Computed values

HSE06+D3(BJ) predicts that MoTiV2S8 [Pmm2, orthorhombic] has a density of states within about 0.4 eV of the Fermi energy of 0.154 states/eV per atom, a spin polarization near the Fermi level of 18.66 % and a maximum local spin moment of 0.909 Bohr magnetons.